First-principles data

1. ScSiTe3 (P-31m), at 300 K: r²SCAN+rVV10 lattice thermal conductivity 4.8 W/(m K), isotopically pure lattice thermal conductivity 4.9 W/(m K), lattice thermal conductivity in 100 nm grains 2.8 W/(m K), lattice thermal diffusivity 3.8 mm²/s, isochoric heat capacity 1.26 MJ/(m³ K), heat capacity weighted anharmonic linewidth percent of frequency 0.97
2. tetragonal BaMn$_{2}$AsP (I4mm, #107), at 300 K: r2SCAN lattice thermal conductivity 4.5 W/(m K), isotopically pure lattice thermal conductivity 4.5 W/(m K), lattice thermal conductivity in 100 nm grains 3.2 W/(m K), lattice thermal diffusivity 2.6 mm²/s, isochoric heat capacity 1.74 MJ/(m³ K), heat capacity weighted anharmonic linewidth percent of frequency 1.1
3. MgNiF5 (P21/c), at 600 K: r²SCAN+U lattice thermal conductivity 2.1 W/(m K), isotopically pure lattice thermal conductivity 2.1 W/(m K), lattice thermal conductivity in 100 nm grains 1.9 W/(m K), lattice thermal diffusivity 0.60 mm²/s, isochoric heat capacity 3.48 MJ/(m³ K), heat capacity weighted anharmonic linewidth percent of frequency 6.8
4. tetragonal Ru$_{2}$Al$_{3}$ intermetallic (I4/mmm, #139), at 600 K: r2SCAN (remark: metallic, and in good metals electrons carry most of the heat; by r2SCAN, their part is 87 W/(m K) at 300 K; the lattice part leaves out scattering by electrons, so may be too high) lattice thermal conductivity 7.9 W/(m K), isotopically pure lattice thermal conductivity 8.1 W/(m K), lattice thermal conductivity in 100 nm grains 5.5 W/(m K), lattice thermal diffusivity 2.7 mm²/s, isochoric heat capacity 2.95 MJ/(m³ K), heat capacity weighted anharmonic linewidth percent of frequency 1.6